First-principles data

DFT-PBE run on WMoRh3Al7 (space group P312) finished: density = 7.209 g/cm³, mean distance to the nearest neighbour = 2.644 Å, lattice constant a = 4.949 Å, lattice constant c = 8.444 Å, mean distance from the Rh site to its 12 nearest neighbours = 2.759 Å
SevenNet-0 (machine-learned potential) run on TaTi3N4 (space group Pmm2) finished: formation energy = -1.45 eV per atom
WC run on tin(IV) sulfide, 2D form, +1.6% uniaxial strain along a shortest lattice vector finished: ionization potential = 6.77 eV
DFT-PBE run on KBiTi2O6 (space group Fm-3m), at 2 GPa finished: mean electron effective mass = 0.29 electron masses
PBE+D3(BJ) run on W4Se5Te3 (space group Cm), +1.6% biaxial strain in the (100) plane finished: lattice constant a = 26.89 Å, lattice constant b = 3.413 Å, lattice constant c = 5.906 Å, density = 9.501 g/cm³, mean distance to the nearest neighbour = 2.593 Å, shortest distance from Se to its first shell of neighbours = 2.536 Å
DFT-PBE run on stannic oxide (space group Fd-3m) finished: formation energy = -1.21 eV per atom [experimental value: SnO2 (rutile, P42/mnm): formation enthalpy -138.8 kcal/mol, or -2.006 eV/atom]
DFT-r2SCAN run on PtZrTiS6, 2D form, +0.75% biaxial strain in its plane finished: hole mass (harmonic mean over directions) = 0.474 m_e, energy relative to the unstrained cell = 0.874 meV/atom, mean in-plane stress, positive in tension = 0.628 N/m
DFT (LDA) run on SnCdO2 (space group P4mm) finished: hole mass (harmonic mean over directions) = 0.724 m_e